| compound | space group | case | method | defect formation enthalpy ΔH$_{f}$ [eV] |
|---|---|---|---|---|
| Zn$_{2}$NaKH$_{2}$Te$_{2}$ | P2$_{1}$/m | neutral Zn vacancy (V$_\text{Zn}$), Zn-rich | r2SCAN+rVV10 | 2.09 |